formula	symmetry	system	method	remark	result
CH3C(O)CHC(CH2)O adsorbed on Rh(111) precovered with 23.5 B per nm²	-	1.57 nm² cell	rev-vdW-DF2	the surface itself rearranges; the layer has a lower arrangement that the search missed; the search may have missed a lower arrangement of the layer	net Bader charge on the adsorbate -2.59 e; work function change on adsorption -0.37 eV; highest harmonic wavenumber of the adsorbate 3061 cm-1
the aqueous cleavage of the Ge-Si bond of Ge(SiH3)(OH)2-SiH3 (a cluster model of SiGe) by F⁻	-	no further explicit waters, etchant at 1 mol/L, associative path	ωB97M-V/SMD//B3LYP-D4	this method missed its lab check; with so few waters the separated reactants lie too high, so the etchant seems too reactive	electronic energy of the product complex relative to the separated reactants -48.5 kJ/mol
ferroelectric Pca2_1 Hf0.5Zr0.5O2(001) film sandwiched between Ta-terminated TaN(111) electrodes under short-circuit conditions	-	8 cation planes thick, ordered alloy, rock-salt TaN strained to fit the film, abrupt single-domain model, polarization counted from cubic fluorite, planes counted from the interface that the polarization points away from	r²SCAN+rVV10	not checked against measurements; an electrode reconstructed	mean cation Bader charge in cation plane 1 2.32 e; mean cation Bader charge in cation plane 2 2.66 e; mean cation Bader charge in cation plane 3 2.67 e; mean cation Bader charge in cation plane 4 2.67 e; mean cation Bader charge in cation plane 5 2.67 e; mean cation Bader charge in cation plane 6 2.67 e
GaSb	F-43m	slip by 1/2[1-10] on (111), in the shuffle set, with 2×10²⁰ free electrons per cm³	PBEsol on r²SCAN geometries	not checked against measurements	unstable stacking fault energy (relaxed only along the normal) 844 mJ/m²
elemental silicon-I	-	Tc at an interstitial site, charge 0, spin 1/2, about D2d symmetry, nucleus: Si with 4 Si at 2.33 to 2.36 Å, 4.78 Å from the atom with the most spin, mean of 4 alike	r²SCAN on HSE06 geometries	sensitive to the k-mesh	net spin on the atom (in its Voronoi cell) 0.004 electrons
Ca-doped monoclinic ZrO2 (P21/c) with Ca on 3.12% of cation sites and charge-compensating vacancies on 1.56% of O sites	-	on a (001) polar-phase template at +3% epitaxial strain, in its own energetically favored orientation, one Zr31CaO63 quasirandom configuration	r²SCAN	not checked against measurements	mean static permittivity (at fixed strain) 20.4; static permittivity normal to the film (at fixed strain, with its long axis in the film's plane and its twofold axis in the film's plane) 22.2; mean optical permittivity 4.77; lowest principal static permittivity (at fixed strain) 17.5; middle principal static permittivity (at fixed strain) 21.6; highest principal static permittivity (at fixed strain) 22.2
Mo(110), with half a layer of O in threefold hollows (2×1), after adsorbing 21.5 F per nm²	-	1.12 nm² cell	r²SCAN+rVV10	a rebuilt layer, which a real surface needn't reach	mean Bader charge before the modification (surface Mo bonded to 1 F of the added atoms) 0.62 e; mean Bader charge after the modification (surface Mo bonded to 1 F of the added atoms) 0.85 e; mean length of the intact back bonds to Mo, O before the modification (surface Mo bonded to 1 F of the added atoms) 2.557 Å; mean length of the intact back bonds to Mo, O after the modification (surface Mo bonded to 1 F of the added atoms) 2.577 Å
O_Ru defect 4.2 Å below the Ru(0001) surface	-	O does not stay on-site when relaxed	BEEF-vdW on rescaled rev-vdW-DF2 geometries	the same calculation in rev-vdW-DF2 missed its lab check on pure metals	substitution energy (O taken from gaseous H2O minus H2, Ru returned to solid Ru) 3.85 eV
low-density non-crystalline InGaZnO4 (mass density 5.24 g/cm³)	-	O atom (bonded to 1 In, 1 Ga and 1 Zn; 3.89 Å from the defect) at an O vacancy (charge 0; the missing O was bonded to 2 Ga and 2 Zn; nearest metals Ga at 1.5 Å, Ga at 1.6 Å, Zn at 2.5 Å, Zn at 3.3 Å and Zn at 3.6 Å)	r²SCAN	not checked against measurements; a learned potential made the glass; with the core hole its sign may differ	initial-state O 1s binding-energy shift (relative to its element's mean in the defect-free film) -0.36 eV; initial-state O 1s binding-energy shift (relative to the same atom without the defect) -0.08 eV
diffusion of the Si vacancy along the coincidence interface of B20 CoSi(001) with TiN(001)	-	periodic interface cell with 4:9 surface cells, 0° between the lattices, TiN strain -2.4% × -2.4%	r²SCAN	this method missed its lab check; an idealized interface; the host has moments that may be an artifact; not relaxed in its magnetic state; the interface was relaxed in a higher electronic state	migration barrier (along [100]) 1.58 eV; migration barrier (along [010]) 1.58 eV; migration barrier in the easiest direction minus the bulk's 0.50 eV; migration barrier in the easiest direction minus the bulk's, plus the segregation energy -0.66 eV
the third transition state in the aqueous cleavage of the Hf-O bond of Hf(OH)3-OZr(OH)3 (a cluster model of doped or mixed HfO2) by H3PO4	-	3 further explicit waters, etchant at 1 mol/L, a path on which the metal first binds the new group; at this point: Hf-O forms	ωB97M-V/SMD//B3LYP-D4	-	Hf-O Wiberg bond order (bond to the leaving group) 0.50; intrinsic atomic orbital charge on the central Hf 1.76 e; intrinsic atomic orbital charge on the leaving O -0.82 e; Hf-O Wiberg bond order (forming bond) 0.09
amorphous InZnO_x (In/Zn = 1/3)	-	O atom (bonded to 3 In and 1 Zn; 3.65 Å from the defect) at an O vacancy (charge 0; the missing O was bonded to 1 In and 3 Zn; nearest metals Zn at 1.8 Å, Zn at 1.8 Å, Zn at 1.8 Å, In at 2.2 Å and Zn at 3.1 Å)	r²SCAN	such values missed their lab check; a learned potential made the glass; includes a lasting rearrangement of the glass	quadrupole coupling C_Q of ¹⁷O -1.86 MHz; field-gradient asymmetry η 0.72
free-standing GeO2(110) thin film (rutile, P42/mnm, 4 cation layers)	-	2×1 lateral supercell (A = 36 Å²), top and bottom surfaces each carrying 4 H2O	one-shot HSE06 on r²SCAN+rVV10 orbitals and geometries	the same calculation in r2SCAN+rVV10 missed its lab check	surface energy (mean of both faces, relative to the crystal and free H2O at 0 K) -0.57 J/m²; energy change from the bare film (per H2O taken up, negative if favorable) -0.891 eV
reactant complex of the gas-phase oxygen transfer MoOCl3 + CO → MoCl3 + CO2	-	doublet state	r²SCAN-D4//ωB97X-D3(BJ)	not checked against measurements	enthalpy at 298 K relative to the separated reactants -54.0 kJ/mol
the reactant complex of the gas-phase ligand exchange SiCl(CH3)3 + BH3 → SiH(CH3)3 + BH2Cl	-	singlet	PW6B95-D3(BJ)//ωB97X-D3(BJ)	not checked against measurements	enthalpy at 298 K relative to the separated reactants -29.0 kJ/mol
In2O3 in the amorphous phase	-	In atom (bonded to 5 O at 2.09 to 2.26 Å), pristine structure from quench run 4	r²SCAN with semicore states	such values missed their lab check, which had only other elements; a learned potential made the glass	quadrupole coupling C_Q of ¹¹⁵In 169 MHz
a-TiO2 with an OH site density of 4.1 sites/nm²	-	reaction O-H* + Mo(MeCp)(CO)2(NO) → O-Mo(CO)2(NO)* + MeCpH (Mo(MeCp)(CO)2(NO) = dicarbonyl(methylcyclopentadienyl)(nitrosyl)molybdenum), supercell area of 1.46 nm²	r²SCAN+rVV10	not checked against measurements; one patch of a glass that a learned potential made	reaction energy (from the separated reactants to the adsorbed products) -0.51 eV; reaction energy (from the separated reactants to the separated products) 0.62 eV; desorption energy of the gaseous product 1.13 eV
the gas-phase reaction Al(CH3CH(CH2)CH3)2(MeCp) → Al(CH3CH(CH2)CH3)(MeCp) + CH3CH(CH2)CH3	-	-	RPBE//PBE0-D3(BJ)	not checked against measurements	reaction enthalpy at 298 K 235.6 kJ/mol
a-HfO2 with an OH site density of 6.7 sites/nm²	-	reaction O-H* + HfCpCl3 → O-Hf(C5H5)Cl2* + HCl (HfCpCl3 = trichloro(cyclopentadienyl)hafnium) at a full inhibitor layer of bis(dimethylamino)dimethylsilane (bound by SiMe2(NMe2)2 + H* → SiC4H12N* + C2H7N; 1.7 per nm²), less one molecule per cell,, in-plane cell area 1.19 nm², pressure of the gas 10 Pa	transition-state theory on HSE06-D3(BJ)//r²SCAN+rVV10	not checked against measurements; from a constrained structure, not a true saddle; one patch of a glass that a learned potential made; the separated products may be too high; with estimated vibrations	log10 of the net rate per site in s⁻¹, ignoring competing reactions (150 °C) 4.1; log10 of the net rate per site in s⁻¹, ignoring competing reactions (250 °C) 4.1; log10 of the net rate per site in s⁻¹, ignoring competing reactions (350 °C) 4.0
reaction with liquid water that breaks the Ge–N bond in a Ge(OH)3-NHGe(OH)3 cluster representing the oxidized surface of germanium nitride	-	microsolvated by 3 additional waters, in pure water, associative channel	ωB97M-V/C-PCM//B3LYP-D4	this method missed its lab check	Gibbs energy of the product complex relative to the separated reactants (25 °C) -1.1 kJ/mol
isolated neutral Br–Ba diatomic system	-	lowest-energy state found, with respect to the isolated atoms	scalar-relativistic ωB97M-V	not checked against measurements	interaction energy (1.3 Å apart) 82.15 eV; interaction energy (1.4 Å apart) 57.37 eV; interaction energy (1.5 Å apart) 39.92 eV; interaction energy (1.6 Å apart) 27.27 eV; interaction energy (1.8 Å apart) 11.80 eV; interaction energy (2 Å apart) 3.651 eV
4H-SiC	P63mc	Cu on Si's site, 4H polytype, charge 0, spin 3/2, on the hexagonal site of Si, about C3v symmetry, nucleus: Cu with 4 C at 2.01 to 2.02 Å, part of the defect and with the most spin	HSE	transition-metal guests' couplings missed their lab check; the orbital term is left out, and may be large	axial ⁶³Cu hyperfine coupling b (A∥ = a + 2b) 0.24 MHz
aqueous conversion of [Ge(HO2)(OH)3(H2O)] (trigonal bipyramidal, singlet, ligand bound by 1 O, protonated at O) to [Ge(HO2)(OH)3] (tetrahedral, singlet, ligand bound by 1 O, protonated at O)	-	balanced by liquid water; ligand, in any protonation state: peroxide	LC-ωPBE-D3(BJ)/SMD//B3LYP-D4 with no outer waters	not checked against measurements	standard Gibbs energy change at 25 °C -22.9 kJ/mol
hexagonal InN (indium mononitride)	P63mc	Ca replacing In at the I1 fault, (0001) plane,, net charge -1 e	HSE06 on r²SCAN geometries	not checked against measurements	segregation energy (on the site nearest the fault plane, negative if bound, from the side of the polar fault on which the guest's energy is lower) 0.070 eV; segregation energy (on the lowest site near the fault, negative if bound, from the side of the polar fault on which the guest's energy is lower) -0.004 eV
wurtzite AlN with 4.17% Ca and 4.17% Zr on the cation sublattice	-	0 GPa, one Al44Ca2Zr2N48 quasirandom supercell, spatially uniform +P to −P switching through P6_3/mmc	GGA-PBEsol	not checked against measurements	switching barrier 167.8 meV per formula unit; energy of the reversed state relative to the start, with the dopants left in place 6.3 meV per formula unit; spontaneous polarization (half the charge switched along c) 127.1 μC/cm²
amorphous In-Ga-Zn oxide (In:Ga:Zn = 3:2:1)	-	O atom (neighbours In at 2.10 Å (which has 5 O), In at 2.12 Å (5 O), In at 2.24 Å (6 O), In at 2.49 Å (5 O); 2.94 Å from the defect) at an O vacancy (charge +1; the missing O was bonded to 3 In; nearest metals In at 2.1 Å, In at 2.4 Å, In at 3.2 Å, In at 3.3 Å and Ga at 3.5 Å)	HSE06 on r²SCAN geometries	not checked against measurements; a learned potential made the glass; it may ionize in a larger cell; this form is never the stable one in HSE06	isotropic ¹⁷O hyperfine coupling -98.0 MHz; principal ¹⁷O hyperfine value (smallest in size) -93.0 MHz; principal ¹⁷O hyperfine value (middle in size) -94.0 MHz; principal ¹⁷O hyperfine value (largest in size) -108 MHz
gas-phase reaction SiCl2(OH2) → SiCl2 + H2O	-	-	a collision-limit estimate on PBE0-D3(BJ)	not checked against measurements	log10 of an upper bound on the high-pressure rate constant in s⁻¹ (200 °C) 11.3; log10 of an upper bound on the high-pressure rate constant in s⁻¹ (300 °C) 12.2; log10 of an upper bound on the high-pressure rate constant in s⁻¹ (400 °C) 12.8
*AlH(CH3)2I → *AlH(CH3)2 + *I on Al3Ti(110) (Al-terminated)	-	-	harmonic transition-state theory on RPBE//rev-vdW-DF2	the path may not begin at the reactant's pose	log10 of the backward rate constant in s⁻¹ (300 °C, per site at unit coverages) 9.6
amorphous In-Ga-Zn oxide (In:Ga:Zn = 1:3:2)	-	O atom (bonded to 1 In, 1 Ga and 2 Zn; 3.79 Å from the defect) at an O vacancy holding two H (charge +2; as one H on metal and a hydroxyl; the missing O was bonded to 1 Ga and 3 Zn; nearest metals Ga at 1.7 Å, Zn at 2.1 Å, Zn at 2.2 Å, Zn at 2.7 Å and Ga at 3.0 Å)	LAK on r²SCAN geometries	such values missed their lab check; a learned potential made the glass; includes a lasting rearrangement of the glass	quadrupole coupling C_Q of ¹⁷O -1.44 MHz
a 3-layer stack of MoSe2 in AbA BaB AbA stacking	-	sites lettered from the bottom, anions in capitals	r²SCAN+rVV10	not checked against measurements	valence band maximum relative to the vacuum above (at Γ) -5.287 eV; share of the valence band maximum on layer 1 from the bottom 20 %; share of the valence band maximum on layer 2 from the bottom 59 %; share of the valence band maximum on layer 3 from the bottom 20 %; conduction band minimum relative to the vacuum above (at 0.56 of the way from Γ to K) -4.102 eV; share of the conduction band minimum on layer 1 from the bottom 25 %
SiO2/Si(001) stack compressed biaxially by 1.5%	-	O atom (bonded to 2 Si at 1.61 to 1.70 Å with an angle of 117°; 3.3 Å from the defect's centre; 0.5 Å into the Si from the interface) at a Si dangling bond (backed by three Si, a model of the Pb1 centre) (charge +1; 1.4 Å into the Si from the interface) in a stack	HSE06 ΔSCF	atoms' shifts narrowly missed their lab check; one small model of the interface; includes this model's interface dipole	core-level O 1s binding-energy shift (relative to the mean line inside the amorphous SiO2 without the defect) -1.15 eV
gaseous SiMe(NH2)3⁺	-	doublet, cation of: triamino(methyl)silane	ωB97X-D3(BJ)	-	Hirshfeld charge on the Si atom 0.55 e; Hirshfeld charge on the methyl ligand 0.04 e; least positive Hirshfeld charge on one amido ligand 0.01 e; most positive Hirshfeld charge on one amido ligand 0.20 e; Hirshfeld spin population on the Si atom 0.02; Hirshfeld spin population on the methyl ligand 0.00